Calculated properties

formula & system & theory & remark & result \\
\hline
elementary step Ni(C$_2$H$_5$)Cl* + * → Ni(C$_2$H$_4$)Cl* + H* on NiAl(100) with Al termination & - & harmonic transition-state theory on rev-vdW-DF2 & this method missed its lab check on barriers; the barrier may be too low, as DFT didn't follow the whole path & log10 k$_f$(200 °C) in s⁻¹ 10.2; log10 k$_f$(300 °C) in s⁻¹ 10.6; log10 k$_f$(400 °C) in s⁻¹ 11.0; log10 of the backward rate constant in site⁻¹ s⁻¹ at 300 °C and unit coverages 6.9 \\
the reaction Ir(EtCp)(cod)* → Ir(EtCp)* + cod* on Ir(211) precovered with 7.7 CO per nm² & 1.82 nm² cell, cod: 1,5-cyclooctadiene & harmonic transition-state theory on r2SCAN+rVV10//rev-vdW-DF2 & the same calculation in rev-vdW-DF2 missed its lab check on clean surfaces' barriers; the path may rise further; only an estimate, as no saddle converged; may be too fast, as any rise to the separated fragments isn't counted & log10 k$_f$(200 °C) in s⁻¹ -24.6; log10 k$_f$(300 °C) in s⁻¹ -17.9; log10 k$_f$(400 °C) in s⁻¹ -13.2; log10 of the probability of reaction per impinging gas molecule at 300 °C, provided the layer does not block it -16.9 \\
decomposition of surface-bound CH$_2$CH to surface-bound CH$_2$C and hydrogen adatom on Rh(100) & - & harmonic transition-state theory on RPBE//rev-vdW-DF2 & - & log10 k$_f$(200 °C) in s⁻¹ 9.8; log10 k$_f$(300 °C) in s⁻¹ 10.4; log10 k$_f$(400 °C) in s⁻¹ 10.9; log10 of the backward rate constant in site⁻¹ s⁻¹ at 300 °C and unit coverages 6.1 \\
the reaction Mo(CH2CHCH2)Cp(CO)* → Mo(CH2CHCH2)(CO)* + (Cp)* on Mo(321) & - & harmonic transition-state theory on optB88-vdW//rev-vdW-DF2 & the same calculation in rev-vdW-DF2 missed its lab check on barriers; an adsorbate's ring lies on the surface, and has nearly left its metal; the saddle is mainly another motion than the bond's breaking & log10 k$_f$(200 °C) in s⁻¹ 10.9; log10 k$_f$(300 °C) in s⁻¹ 11.2; log10 k$_f$(400 °C) in s⁻¹ 11.5 \\
the reaction SiHOC(CH3)(CHC(CH3)(O))* → SiOC(CH3)(CHC(CH3)(O))* + H* on Co/Si-terminated CoSi2(110) & - & harmonic transition-state theory on optB88-vdW//rev-vdW-DF2 & the same calculation in rev-vdW-DF2 missed its lab check on barriers & log10 k$_f$(200 °C) in s⁻¹ 8.6; log10 k$_f$(300 °C) in s⁻¹ 9.5; log10 k$_f$(400 °C) in s⁻¹ 10.1; log10 of the backward rate constant in site⁻¹ s⁻¹ at 300 °C and unit coverages 12.3 \\
elementary step *SiH$_2$CH$_3$ → *SiHCH$_3$ + *H on tetragonal-phase MoSi$_2$(110) with mixed Mo/Si termination & - & harmonic transition-state theory on r2SCAN+rVV10//rev-vdW-DF2 & the same calculation in rev-vdW-DF2 missed its lab check on barriers & log10 k$_f$(200 °C) in s⁻¹ 11.4; log10 k$_f$(300 °C) in s⁻¹ 11.7; log10 k$_f$(400 °C) in s⁻¹ 11.9; log10 of the backward rate constant in site⁻¹ s⁻¹ at 300 °C and unit coverages 7.4 \\
reaction Ru(Me-amd)2(CO)2* → Ru(Me-amd)(CO)2* + Me-amd* on Al-terminated RuAl(100) precovered with 4.3 C2H5 per nm² & 1.61 nm² cell, Me-amd: N,N'-dimethylacetamidinate & harmonic transition-state theory on r2SCAN+rVV10//rev-vdW-DF2 & the same calculation in rev-vdW-DF2 missed its lab check on clean surfaces' barriers; the barrier may be too high, as the path starts above the reactants' lowest state; only an estimate, as no saddle converged; may be too fast, as any rise to the separated fragments isn't counted & log10 k$_f$(200 °C) in s⁻¹ -9.7; log10 k$_f$(300 °C) in s⁻¹ -6.4; log10 k$_f$(400 °C) in s⁻¹ -4.2; log10 of the probability of reaction per impinging gas molecule at 300 °C, provided the layer does not block it -17.1 \\
the reaction Ru(hfac)2(CO)2* → Ru(hfac)2(CO)* + CO* on Ru(0001) precovered with 3.8 NH per nm² & 1.59 nm² cell, hfac: hexafluoroacetylacetonate & harmonic transition-state theory on r2SCAN+rVV10//rev-vdW-DF2 & the same calculation in rev-vdW-DF2 missed its lab check on clean surfaces' barriers; may be too fast, as any rise to the separated fragments isn't counted & log10 k$_f$(200 °C) in s⁻¹ 12.9; log10 k$_f$(300 °C) in s⁻¹ 12.9; log10 k$_f$(400 °C) in s⁻¹ 12.9 \\